Calculated properties

With r²SCAN+rVV10, we obtain for tetragonal Li₂SeCl₆ in P4₂/mnm an energy of formation of -1.2 eV/atom.